DFT results

When a bilayer of α-In2Se3-type Ga2Se3 (fourfold side down) in AbBcA BaAcB stacking (sites lettered from the bottom, anions in capitals) is calculated with r2SCAN+rVV10, the interlayer distance between facing atomic planes is 3.276 angstrom, the rigid-layer shear mode frequency is 12.0 cm^-1 and the rigid-layer LBM frequency is 22.1 cm^-1.
When a parallel bilayer of MoSe2 in AbA BcB stacking (under a vertical pressure of 2 GPa, sites lettered from the bottom, anions in capitals) is calculated with r2SCAN+rVV10 (remark: not checked against measurements), the interlayer distance between facing atomic planes is 3.034 angstrom, the electrostatic potential difference (vacuum above minus vacuum below) is -74.0 mV, the rigid-layer shear mode frequency is 21.8 cm^-1, the rigid-layer LBM frequency is 38.7 cm^-1, the energy separation of the two uppermost valence bands at the K point is 82 meV and the difference in mean electrostatic potential at the atomic sites (upper layer minus lower) is -70.7 mV.
We ran DFT-LDA on a parallel bilayer of PtS2 in AbC AbC stacking (sites lettered from the bottom, anions in capitals) (remark: not checked against measurements) and found that its interlayer distance between facing atomic planes is 2.206 angstrom, its rigid-layer shear mode frequency is 41.9 cm^-1 and its rigid-layer LBM frequency is 39.0 cm^-1.
When bilayer α-In2Se3 with AbBcA BaCcB stacking (tetrahedral sides facing away from each other) (with +1% biaxial strain applied, stacking notation starts at the bottom, capitals mark anions) is calculated with rev-vdW-DF2 (remark: not checked against measurements; sensitive to the choice of valence shells), the interlayer distance between facing atomic planes is 2.892 angstrom.
We ran r2SCAN+rVV10 on the MoSSe/WSe2 heterobilayer with AbA BcB stacking (top layer S-Mo-Se from the bottom up) (sites labeled bottom to top, uppercase for anions and lowercase for cations, strained to the same lattice parameter) (remark: not checked against measurements) and found that its interlayer distance between facing atomic planes is 3.147 angstrom, its electrostatic potential difference (vacuum above minus vacuum below) is 555.3 mV, its rigid-layer shear mode frequency is 17.5 cm^-1, its rigid-layer LBM frequency is 28.8 cm^-1 and its net electron gain of the top layer from the bottom layer is 5.57 ×10¹² cm⁻².
We ran optB86b-vdW on a parallel bilayer of WS2 in AbA BcB stacking (at +1% biaxial strain, sites lettered from the bottom, anions in capitals) (remark: not checked against measurements; sensitive to the choice of valence shells) and found that its interlayer distance between facing atomic planes is 3.056 angstrom.
When a 0°-aligned MoS2/MoS2 bilayer (bottom layer AbA, top layer BcB) (compressed along the stacking direction at 2 GPa, stacking written bottom first, anions in caps) is calculated with rev-vdW-DF2 (remark: not checked against measurements; sensitive to the choice of valence shells), the interlayer distance between facing atomic planes is 2.823 angstrom.
We ran optB86b-vdW on a parallel heterobilayer of PtSe2 on ZrS2 with AbC AbC stacking (sites labeled bottom to top, uppercase for anions and lowercase for cations, strained to the same lattice parameter) (remark: not checked against measurements; sensitive to the choice of valence shells) and found that its interlayer distance between facing atomic planes is 2.886 angstrom.
When an antiparallel bilayer of MoSi2N4 in AbBcBbA BaAcAaB stacking (atomic planes listed from the bottom, A/B/C for anions and a/b/c for cations) is calculated with r2SCAN+rVV10, the interlayer distance between facing atomic planes is 2.902 angstrom, the rigid-layer shear mode frequency is 24.6 cm^-1 and the rigid-layer LBM frequency is 35.6 cm^-1.
We ran r2SCAN+rVV10 on a parallel heterobilayer of PtSe2 on HfSe2 with AbC AbC stacking (sites labeled bottom to top, uppercase for anions and lowercase for cations, strained to the same lattice parameter) (remark: not checked against measurements) and found that its interlayer distance between facing atomic planes is 3.037 angstrom, its electrostatic potential difference (vacuum above minus vacuum below) is -67.2 mV, its rigid-layer shear mode frequency is 15.8 cm^-1, its rigid-layer LBM frequency is 25.4 cm^-1 and its net electron gain of the top layer from the bottom layer is 2.89 ×10¹² cm⁻².
We ran r2SCAN+rVV10 on the AbA BaB stacking configuration of the H-MoSTe-on-WSe2 bilayer (S-Mo-Te, S facing WSe2) (sites labeled bottom to top, uppercase for anions and lowercase for cations, strained to the same lattice parameter) (remark: not checked against measurements) and found that its interlayer distance between facing atomic planes is 3.165 angstrom, its electrostatic potential difference (vacuum above minus vacuum below) is 1423.4 mV, its rigid-layer shear mode frequency is 15.2 cm^-1, its rigid-layer LBM frequency is 28.7 cm^-1 and its net electron gain of the top layer from the bottom layer is 3.40 ×10¹² cm⁻².
When a 0°-aligned WSe2/WSe2 bilayer (bottom layer AbA, top layer BcB) (compressed along the stacking direction at 8 GPa, stacking written bottom first, anions in caps) is calculated with optB86b-vdW (remark: not checked against measurements; sensitive to the choice of valence shells), the interlayer distance between facing atomic planes is 2.677 angstrom.
We ran optB86b-vdW on a parallel bilayer of BN in Ab Bc stacking (at -2% biaxial strain, sites lettered from the bottom, anions in capitals) (remark: not checked against measurements; sensitive to the choice of valence shells) and found that its interlayer distance between facing atomic planes is 3.264 angstrom.
When a parallel bilayer of boron phosphide on MoS2 in AbA Bc stacking (sites lettered from the bottom, anions in capitals, strained to a common lattice) is calculated with DFT-LDA (remark: not checked against measurements), the interlayer distance between facing atomic planes is 3.170 angstrom, the electrostatic potential difference (vacuum above minus vacuum below) is 260.7 mV, the rigid-layer shear mode frequency is 31.7 cm^-1 and the rigid-layer LBM frequency is 60.9 cm^-1.
When an antiparallel ZrSe2 homobilayer with the stacking sequence AbC AcB (with +4% biaxial strain applied, stacking notation starts at the bottom, capitals mark anions) is calculated with DFT-LDA (remark: not checked against measurements), the interlayer distance between facing atomic planes is 2.936 angstrom, the electrostatic potential difference (vacuum above minus vacuum below) is 63.3 mV, the rigid-layer shear mode frequency is 13.4 cm^-1, the rigid-layer LBM frequency is 33.7 cm^-1 and the difference in mean electrostatic potential at the atomic sites (upper layer minus lower) is 50.6 mV.
We ran DFT-LDA on a parallel bilayer of GaSe in AbbA BccB stacking (sites lettered from the bottom, anions in capitals) (remark: not checked against measurements) and found that its interlayer distance between facing atomic planes is 3.098 angstrom, its electrostatic potential difference (vacuum above minus vacuum below) is -30.8 mV, its rigid-layer shear mode frequency is 14.1 cm^-1, its rigid-layer LBM frequency is 24.9 cm^-1 and its difference in mean electrostatic potential at the atomic sites (upper layer minus lower) is -32.3 mV.